Simulation summary

Compound & Symmetry & Method & E_f [eV atom⁻¹] \\
\hline
Lu2TeS & R3m & SCAN+rVV10 & -1.70 \\